a-InGaZnO4 obtained at a quenching rate of 270 K ps⁻¹, Zn atom (bonded to 4 O; 3.95 Å from the defect) at an O vacancy holding two H (charge 0; as two H on metals; the missing O was bonded to 2 In and 2 Zn; nearest metals Zn at 1.8 Å, Zn at 2.0 Å, In at 2.2 Å, Ga at 3.4 Å and Ga at 3.5 Å) by r²SCAN (remark: not checked against measurements; a learned potential made the glass; includes a lasting rearrangement of the glass; with the core hole its sign may differ) → initial-state Zn 1s core-level shift (CLS) from the mean Zn binding energy in the defect-free film -0.19 eV, defect-induced initial-state shift in the Zn 1s binding energy of the same atom 0.09 eV
non-crystalline In-Zn oxide of metal composition In:Zn = 1:3, Zn atom (bonded to 4 O; 3.95 Å from the defect) at an O vacancy holding two H (charge 0; as two H on metals; the missing O was bonded to 1 In and 3 Zn; nearest metals Zn at 2.1 Å, Zn at 2.1 Å, Zn at 2.3 Å, In at 2.3 Å and Zn at 3.2 Å) by r²SCAN (remark: not checked against measurements; a learned potential made the glass; with the core hole its sign may differ) → initial-state Zn 1s core-level shift (CLS) from the mean Zn binding energy in the defect-free film 0.01 eV, defect-induced initial-state shift in the Zn 1s binding energy of the same atom 0.18 eV